Simulation summary

Ca3GaN (Pm-3m), neutral vacant nitrogen site, 35-atom host supercell; DFT-r2SCAN; DOS within ~0.4 eV of EF 0.655 states/eV per atom
ScS (P63/mmc); r2SCAN+rVV10; DOS within ~0.4 eV of EF 0.398 states/eV per atom
Hf2TiNi (P4/mmm); r2SCAN+rVV10; DOS within ~0.4 eV of EF 1.042 states/eV per atom
Sr2Rh3Sn (R-3m); r2SCAN+SOC; DOS within ~0.4 eV of EF 0.591 states/eV per atom
epsilon-Fe5Al8, nickel-for-aluminum substitution (11-fold site), 1-in-16 replacement; DFT-r2SCAN; DOS within ~0.4 eV of EF 0.429 states/eV per atom; spin polarisation in the vicinity of the Fermi level -52.51 %; net spin magnetisation per cell 18.79 Bohr magnetons; largest local magnetic moment (spin contribution) 2.592 Bohr magnetons
Hf2TiTe6 (P-3m1), I substituting for Te (site 1 of 3), 1 in 24; HISS; DOS within ~0.4 eV of EF 0.233 states/eV per atom
BaHfAs2 (R-3m); WC; DOS within ~0.4 eV of EF 0.204 states/eV per atom
Zr8Ge2C3N3 (P-3m1), neutral vacant zirconium site (next to 6 N), 48-atom host supercell; HSE12s; DOS within ~0.4 eV of EF 0.246 states/eV per atom
LaSc3Al8 (P3m1), neutral vacant aluminum site (next to 6 Al, 2 La and 4 Sc), 36-atom host supercell; r2SCAN+D3(BJ)-ATM; DOS within ~0.4 eV of EF 0.587 states/eV per atom
MgLa2Si2 (P4/mbm), cerium-for-lanthanum substitution, 1-in-12 replacement; HSE12; DOS within ~0.4 eV of EF 0.255 states/eV per atom; spin polarisation in the vicinity of the Fermi level 0.52 %; net spin magnetisation per cell 1.042 Bohr magnetons; largest local magnetic moment (spin contribution) 0.998 Bohr magnetons
Hf4ZnC2Sb (P-6m2), niobium-for-hafnium substitution (site 1 of 2), 1-in-16 replacement; SOGGA; DOS within ~0.4 eV of EF 0.472 states/eV per atom
In2Al2N3Sb (Pm), neutral In vacancy (site 2 of 4), 32-atom cell; DFT-r2SCAN (remark: doubtful); DOS within ~0.4 eV of EF 0.125 states/eV per atom